DFT results

r2SCAN meta-GGA gives orthorhombic Sc3RuRh2Si3 [Amm2, no. 38] a Bader volume averaged over Sc sites of 10.2 Å³, a Bader volume averaged over Ru sites of 19.6 Å³, a Bader volume averaged over Rh sites of 19.8 Å³ and a Bader volume averaged over Si sites of 16.9 Å³.